r²SCAN predicts that Nb5 Se4 (space group I4/m) has a formation energy per atom of -0.80 eV/atom. PBEsol gives a neutral Ru-on-Pd antisite (RuPd) in Al1 Ga1 Pd1 Ru1 (space group Pmmm) (32-atom host supercell, chemical potentials taken from the elemental phases) a formation energy E$_{f}$ of 0.26 eV. PBEsol predicts that ordered WS$_{1.5}$Se$_{0.5}$ (space group Imm2) has a calculated largest energy gap near the Fermi level of 0.950 eV and a calculated energy separation between the highest filled and lowest empty states of 0.950 eV. PBEsol predicts that the (10-10) face of In2 La6 Sb1 (space group P-62m) (22.6-Å-thick slab) has a work function of 3.00 eV. vdW-DF3-opt1 gives Ba1 Bi1 F1 S2 (space group P4/nmm) (remark: doubtful: it includes the strain energy of another functional's geometry) a formation energy per atom of -1.92 eV/atom. HSE06 gives the (001) surface of CoPSe (space group P213) (11.0 Å film) an electron affinity of 4.55 eV. r²SCAN gives a Na-for-vanadium substitution (Na$_{\mathrm{V}}$) in trirutile Ta$_{2}$VO$_{6}$ (1/4 substitution) (remark: not the ground state) a unit-cell edge length a of 4.765 Å, a unit cell dimension c of 9.184 Å, an average distance from the impurity site to the 6 nearest atoms of 2.222 Å and a ΔV$_{atom}$/V$_{atom}$ of 0.510 %. DD-r²SCANH gives O3 Sn2 Zn1 (space group Pmmn) a calculated largest energy gap near the Fermi level of 1.835 eV and a calculated energy separation between the highest filled and lowest empty states of 1.835 eV. rMS-RPBEl predicts that the (11-20) face of Au1 Bi1 In1 (space group P6$_{3}$mc) (9.0-Å-thick slab) (remark: doubtful: it includes the strain energy of another functional's geometry) has a surface energy per unit area of 0.29 J m-2. BLYP predicts that Cu2ZnHfS4 (space group P-42m) has a formation energy per atom of -0.89 eV/atom. r²SCAN+D3(BJ) gives a Ga-for-Sn substitution (GaSn) (site 1 of 2) in Hf1 Pt1 Se8 Sn2 (space group P3m1) (1/6 substitution) (remark: doubtful) a calculated largest energy gap near the Fermi level of 0.437 eV. optB86b-vdW gives a neutral Sc vacancy (VSc) in Mg1 Ni4 Sc1 (space group F-43m) (simulation box of 24 atoms) a D(E) averaged from about 0.4 eV below to about 0.4 eV above E$_{F}$ of 0.934 states/eV per atom. LAK gives the (100) face of CdSeO$_{4}$ (cadmium selenate) (space group Pmn2$_{1}$) (13.1-Å-thick slab) (remark: doubtful: it includes the strain energy of another functional's geometry) a surface energy per unit area of 0.52 J m-2. LDA predicts that the (11-20) face of Cu2 K1 Na1 Te2 (space group P-3m1) (6.6-Å-thick slab) has an electron affinity of 3.11 eV. r²SCAN-L gives a Nb-for-Zr substitution (NbZr) in C2 Si1 Zr1 (space group P3m1) (1/9 substitution) (remark: doubtful) a substitution energy E$_{sub}$ of 0.70 eV. TASK predicts that the (110) face of Ba1 Cd1 (space group Pm-3m) (11.7-Å-thick slab) has a D(E) averaged from about 0.2 eV below to about 0.2 eV above E$_{F}$ of 0.953 states/eV per atom. HSE06 gives the (101) face of Nb1 Ru5 Si4 (space group P4/mmm) (8.6-Å-thick slab) a work function of 4.01 eV. EV93 predicts that K2 Pd1 S2 (space group Pbam) has a hole eff. mass (directional harmonic avg.) of 1.508 m₀. rVV10 predicts that a neutral Cl vacancy (VCl) in Br2 Ca1 Cl1 In1 (space group Cmcm) (simulation box of 30 atoms) has a net spin magnetization integrated over the cell of 1 μB and a highest spin magnetic moment among all atomic sites of 0.141 μB. r²SCAN gives a neutral Ga vacancy (site 1 of 8) in Ga8P5As3 (space group P1) (32-atom cell, from the pure elements) a formation energy E$_{f}$ of 4.63 eV. PBEsol predicts that In5 Pd1 Zr1 (space group P4/mmm) has a c$_{33}$ of 122.3 GPa, a c$_{44}$ of 26.53 GPa and a ν$_{VRH}$ of 0.367. PBEsol predicts that Mo1 Ni1 Pd1 Pt1 (space group P4mm) has a D(E) averaged from about 0.2 eV below to about 0.2 eV above E$_{F}$ of 0.845 states/eV per atom, a Fermi-surface average of v$_{F}$ of 4.049 10⁵ m/s, an arithmetic mean of the Voigt and Reuss shear moduli of 97.75 GPa, an aggregate Young's modulus Y (VRH) of 259.4 GPa, a c$_{11}$ of 418.4 GPa and a c$_{12}$ of 127.2 GPa. PBEsol predicts that Mg3 O1 Sc6 (space group R-3m) has a D(E) averaged from about 0.4 eV below to about 0.4 eV above E$_{F}$ of 1.293 states/eV per atom. GAM gives a neutral Rb vacancy (VRb) (site 3 of 3) in Bi1 F6 Rb3 (space group R3) (30-atom host supercell, chemical potentials taken from the elemental phases) (remark: doubtful: it includes the strain energy of another functional's geometry) a formation energy E$_{f}$ of 4.55 eV. HSE06 predicts that Ag1 Au3 Hg4 S4 (space group P-1) (remark: doubtful: it includes the strain energy of another functional's geometry) has an AuHgS–AgHgS mixing energy (C2/m endmembers as reference) of -0.862 meV per atom. r²SCAN predicts that Ge1 Si2 Ti2 V1 (space group Cmmm) has a D(E) averaged from about 0.4 eV below to about 0.4 eV above E$_{F}$ of 0.602 states/eV per atom. GAM gives Cu1 Fe2 Pt3 (space group P4/mmm) a D(E) averaged from about 0.4 eV below to about 0.4 eV above E$_{F}$ of 0.667 states/eV per atom, a spin polarisation of the electronic states near the Fermi level of -48.46 % and a highest spin magnetic moment among all atomic sites of 3.128 μB. BLYP gives the (11-20) face of Cs1 F6 Pt1 (space group R-3m) (8.0-Å-thick slab) (remark: doubtful: it includes the strain energy of another functional's geometry) a surface energy per unit area of 0.10 J m-2. LDA predicts that a neutral Al vacancy (VAl) (site 4 of 6) in Al6 As3 In2 Sb5 (space group R3m) (48-atom host supercell, chemical potentials taken from the elemental phases) (remark: doubtful: it includes the strain energy of another functional's geometry) has a formation energy E$_{f}$ of 3.71 eV. HSE06 predicts that an Ag-for-Ir substitution (AgIr) in Al1 Ir2 Mo1 (space group P4/mmm) (1/16 substitution) has a D(E) averaged from about 0.4 eV below to about 0.4 eV above E$_{F}$ of 0.277 states/eV per atom. PET-OMAD-S (machine-learned potential) predicts that Au1 Cu2 Mg1 (space group I4/mmm) has a formation energy per atom of -0.22 eV/atom. PBEsol gives a Cu-for-Si substitution (CuSi) in 3C-carborundum (1/27 substitution) a substitution energy E$_{sub}$ of 4.95 eV.